DFT results

a Ge dangling bond (backed by two Ge and one Si) near the interface of SiO2 on relaxed Si0.25Ge0.75(001), 0.5 Å into the Si0.25Ge0.75 from interface 2, total charge 0, reaction: Ge-H + HF → Ge-F + H2 by hybrid DFT (HSE06) (remark: one path at one site in one model; not checked against measurements) => energy of the initial state relative to the neutral passivated site alone and HF in the gas -0.01 eV, energy of the transition state relative to the neutral passivated site alone and HF in the gas 1.70 eV, reaction energy from separated reactants to separated products -0.11 eV
Hf(HN(CH3)2)(N(CH3)2)2(NH2)Cp adsorbed on Hf/N-terminated HfN(100) by RPBE//rev-vdW-DF2 (remark: the same calculation in rev-vdW-DF2 missed its lab check) => formation energy (against Hf(s), CH4(g), NH3(g) and H2(g)) 11.22 eV
Si(100)-(2×1), with one F on each dimer atom, surface Si atom (bonded to F and 3 Si, and to N of the adsorbate; 1.2 Å below the adsorbate-free surface's top heavy atom) beside intact adsorbed Ti(NMe2)4, coverage 0.85 per nm² by r2SCAN+rVV10 (remark: partly dissociated, with a bond stretched by over 18%; at best metastable, as a reacted form is lower) => bond length Si-F 1.88 Å, shortest bond length Si-Si 2.38 Å, longest bond length Si-Si 2.50 Å, bond length Si-N (to the adsorbate) 1.86 Å
rock-salt MgO, pair made of substitutional Ga on the Mg site and substitutional Ga on the Mg site, charge -1, spin 1/2, about C2h symmetry, nucleus: Mg with 6 O at 2.07 to 2.12 Å, 4.23 Å from the atom with the most spin, mean of 2 alike by DD-PBE0 on HSE06 geometries (remark: this charge is never the stable one; the isotropic part lacks core polarization) => isotropic ²⁵Mg hyperfine coupling a -2.42 MHz, axial ²⁵Mg hyperfine coupling b (A∥ = a + 2b) -0.19 MHz
zinc-blende GaP (space group F-43m), pair made of substitutional O on the P site and substitutional Mg on the Ga site, most stable geometry for each charge state by DFT (r2SCAN) (remark: not checked against measurements) => transition level above valence band (0/-1) 1.34 eV, pressure coefficient of the transition level's height above the valence band (0/-1) 32 meV/GPa, pressure coefficient of the transition level's depth below the conduction band (0/-1) -52 meV/GPa
RuAl (space group Pm-3m), interstitial Br, most stable site, Br next to 2 Al and 4 Ru, host Al displaced off the lattice sites, Br taken from Br2 gas by PBEsol on rescaled r2SCAN geometries (remark: not checked against measurements; the small cell strains the interstitial, raising its energy) => solution energy (without zero-point energy) 6.57 eV, solution energy (with zero-point energy from r2SCAN) 6.61 eV
Mo2C (space group Pbcn), interstitial S atom, other low-energy geometry: S_C with the ejected host C off-lattice, S–Mo coordination number 6, S offset 0.06 Å from the nearest ideal C site by DFT (r2SCAN) (remark: not checked against measurements; the lowest interstitial has a host atom off its site, which may take a high barrier to reach) => relative energy (above r2SCAN's most stable site, which has S next to 6 Mo, host C displaced off the lattice sites; without zero-point energy) 0.07 eV
reaction Ir(EtCp)(chd)* → Ir(EtCp)* + chd* on Ir(111) precovered with 5.6 NH per nm², 1.61 nm² cell, chd: 1,3-cyclohexadiene by harmonic transition-state theory on optB88-vdW//rev-vdW-DF2 (remark: the same calculation in rev-vdW-DF2 missed its lab check on clean surfaces' barriers; the layer rearranges into a lower form than its reference; the surface itself rearranges; counts from the reactant's rearranged layer; the top may be too high, as its layer is in a higher form than the reactant's; the search may have missed a lower arrangement of the layer; DFT didn't follow the whole path; may be too fast, as any rise to the separated fragments isn't counted) => log10 of the forward rate constant in s⁻¹ (200 °C) -8.0, log10 of the forward rate constant in s⁻¹ (300 °C) -4.2, log10 of the forward rate constant in s⁻¹ (400 °C) -1.6